Ba2AcBiO6 (I4/m, No. 87)
functional: HSE06
calculated band gap: 3.6 eV

YSc2TiN4 (I4/mmm)
functional: r2SCAN
bulk modulus: 215 GPa

LiRuB (P4/nmm, No. 129), no spin
functional: r2SCAN
formation energy: -0.3 eV per atom

SrPdSn3 (I4mm, No. 107)
functional: PBE
formation energy: -0.6 eV per atom

V6O7 (Fm-3m, No. 225)
functional: r2SCAN
density: 5.64 g/cm³
cohesive energy: 6.05 eV/atom
states at Fermi level: 0.293 per eV per atom

LuOI (P4/nmm, No. 129)
functional: HSE06
formation energy: -2.8 eV per atom

Lu2HfH2O4 (P-3m1, No. 164)
functional: HSE06
calculated band gap: 3.9 eV

Na2In3 (P4132)
functional: r2SCAN
density: 4.48 g/cm³
cohesive energy: 2.02 eV/atom
states at Fermi level: 0.28 per eV per atom

KBaP (F-43m, No. 216)
functional: r2SCAN
formation energy: -0.9 eV per atom

BePdF6 (P-1, No. 2)
functional: r2SCAN+rVV10
volume: 12 Å³ per atom

Eu2SiO4 (P-3m1, No. 164)
functional: r2SCAN
remark: the magnetic order is undecided
net magnetic moment: 2.0 μB per atom
experiment: Eu2SiO4 (orthorhombic, Pnma): saturation moment per atom 1.86 μB (single crystal, 0 K)

K3Ag3P2 (R-3m)
functional: HSE06
calculated least direct gap: 1.92 eV
density: 3.84 g/cm³